We ran rev-vdW-DF2 on the band of the antisymmetric deformation of CH3 bonded to N (mixed with the umbrella of CH3 bonded to N; 12 modes per cell) at the reacting site after the step O-H* + Hf(NMe2)4 → O-Hf(NMe2)3* + HNMe2 on OH/NH-terminated β-Si₃N₄(0001) (6.0 OH nm⁻², 6.0 NH nm⁻²) (simulation cell of 1.5 nm²) (remark: such values missed their lab check in r2SCAN+rVV10; the product may have lower forms) and found that its harmonic vibrational frequency (intensity-weighted average) is 1435 cm-1.
We ran HSE06 hybrid DFT on a Si dangling bond (backed by three Si, a centre of the Pb family) near the interface of SiO₂ layer on Si(001) (0.9 Å into the Si from interface 1, total charge -1, reaction: Si-H + H in a bond of the channel → bare Si + H2) (remark: one path at one site in one model; the bonds that change differ from those named; the reactants have a lower arrangement; this method missed its lab check) and found that its energy of the initial state relative to the neutral dangling bond alone, H2 in the gas and an electron at the conduction edge of Si is 0.07 eV.
When a C atom (bonded to H and 2 C, and to La of the surface; one of 2 alike) of intact adsorbed aniline on clean hexagonal La₂O₃(0001) (θ = 0.83 nm⁻²) is calculated with HSE06 ΔSCF on r²SCAN+rVV10 geometries (remark: not checked against measurements; a little less sure, as it converged slowly), the core-level C 1s binding-energy shift (relative to C bonded to H and 2 C in gaseous aniline, C-C 1.39 Å, the higher in binding energy of 2 such) is -0.29 eV.
We ran GGA-PBEsol on Ba-site co-substituted BaTiO₃ perovskite (1 La + 1 Li, 8-f.u. cell) (stress-free P4mm structure, most stable ordering found, pseudocubic frame with a ≤ b ≤ c) (remark: not checked against measurements; the cell is polar, so this may be a frozen ferroelectric's response; includes local shifts around the defects) and found that its P_ion (formal charges) is 28.4 μC/cm².
When an O vacancy with added NH near the interface of SiO2 on Si0.75Ge0.25(001) strained to Si (d_int = 0.3 Å (in Si₀.₇₅Ge₀.₂₅, from interface #1)) is calculated with r2SCAN meta-GGA (remark: one site in one model; not checked against measurements), the ΔE_pass vs. N₂ and H₂ molecules, Fermi level at the Si₀.₇₅Ge₀.₂₅ midgap (exothermic < 0) is -2.71 eV and the passivation reaction energy (negative if exothermic) from NH3, releasing H2 (Fermi level at mid-gap of Si0.75Ge0.25) is -1.72 eV.
When SiHCl₃/Si-terminated Mo₃Si(110) with an N precoverage of 11.8 nm⁻² (A = 1.35 nm²) is calculated with optB88-vdW//rev-vdW-DF2 (remark: the same calculation in rev-vdW-DF2 missed its lab check on clean surfaces; the surface itself rearranges; the layer rearranges into a lower form than its reference; may include a further rebuilding of the surface), the adsorption energy, with more negative values meaning stronger binding is -0.61 eV.
We ran ωB97M-V//ωB97X-D3(BJ) on the gas-phase ligand exchange W((CH3)3CN)2(N(CH3)2)2 + AlH3 → WH((CH3)3CN)2(N(CH3)2) + AlH2(N(CH3)2) (remark: not checked against measurements) and found that its molar reaction enthalpy ΔrH at T = 298 K is -39.4 kJ/mol, its ΔrG(100 °C, 1 bar) is -47.2 kJ/mol, its ΔrG(200 °C, 1 bar) is -50.4 kJ/mol, its ΔrG(300 °C, 1 bar) is -53.7 kJ/mol and its ΔrG(400 °C, 1 bar) is -57.2 kJ/mol.
When the reaction O-H* + Ni(dmamp)2 → O-Ni(dmamp)* + Hdmamp (first ligand exchange; dmamp = 1-dimethylamino-2-methyl-2-propoxo) on α-cristobalite SiO2(101) with 4.9 single silanols per nm² (1.63 nm² cell) is calculated with transition-state theory on r²SCAN+rVV10 (remark: this method missed its lab check on barriers; a higher saddle may lie on the way; a lower path may exist; a spin crossing wasn't calculated; the products lie above the transition state), the log10(k/s⁻¹) from the adsorbed state at 100 °C is 7.6, the log10(k/s⁻¹) from the adsorbed state at 200 °C is 8.7, the log10(k/s⁻¹) from the adsorbed state at 300 °C is 9.5 and the log10(k/s⁻¹) from the adsorbed state at 400 °C is 10.0.
When a vacancy–magnesium defect pair (v_Al–Mg_Al) in 2H-AlN (charge 0, spin 1, about Cs symmetry, nucleus: Mg with 4 N at 2.01 to 2.06 Å, part of the defect, 3.11 Å from the atom with the most spin) is calculated with HSE06 hybrid DFT (remark: the ground state is unsure; may be spin-contaminated; the isotropic part lacks core polarization), the ²⁵Mg principal hyperfine coupling constant of smallest magnitude is -1.29 MHz, the ²⁵Mg principal hyperfine coupling constant of intermediate magnitude is -1.88 MHz and the principal value of A(²⁵Mg) with the greatest magnitude is -2.17 MHz.
When the aqueous oxidation of the Si-Si bond of SiF3-SiH2CH3 (a cluster model of carbon-doped silicon) by HO2⁻ (3 extra explicit H2O, [etchant] = 1 M, multistep oxidation pathway) is calculated with DLPNO-CCSD(T)/CBS//B3LYP-D4 plus ωB97M-V/SMD solvation (remark: this method missed its lab check; no saddle was found, so a constrained structure stands in for it), the Gibbs free energy of the first transition state (Si-O bond formation) relative to the separated reactants at 25 °C is 20.9 kJ/mol.
We ran r2SCAN meta-GGA on a Zn atom (bonded to 5 O; to 4 O without the defect; 3.35 Å from the defect) at an O vacancy holding two H (charge 0; as two H on metals; the missing O was bonded to 2 Ga and 2 Zn; nearest metals Zn at 1.9 Å, Ga at 2.0 Å, Ga at 2.1 Å, Zn at 2.4 Å and Zn at 3.4 Å) in a-InGaZnO (In:Ga:Zn = 1:3:2) (remark: such values missed their lab check; a learned potential made the glass) and found that its ⁶⁷Zn C_Q is -23.6 MHz and its quadrupolar asymmetry parameter ηQ is 0.48.
When a lone Mn atom adsorbed on Cu(100) with both in-plane lattice constants expanded by 1.5% is calculated with r²SCAN+rVV10 (remark: not checked against measurements), the adatom migration barrier for hopping in the most favourable direction is 0.436 eV and the Ea for exchange with a surface atom is 0.825 eV.